DFT-r2SCAN run on RbKAuP [Amm2], neutral Au vacancy, 32-atom cell finished: average outward movement of the atoms coordinating the defect site = 0.124 Å, maximum atomic displacement in the host lattice = 0.199 Å
SevenNet-0+D3(BJ) (machine-learned potential) run on Sn3ZnO4 [Amm2], sheet, 1 layer finished: formation energy = -1.22 eV atom⁻¹
r2SCAN+D3(BJ) run on PtS₂ [R3̄m, No. 166], 2D sheet, number of layers: 3 finished: energy of cleavage = 0.42 J/m^2
DFT-HSE06 run on (110)-oriented Zr₃Ti₂Zn surface [P4/mmm, No. 123], 8.6 Å thick film finished: workfunction = 3.97 eV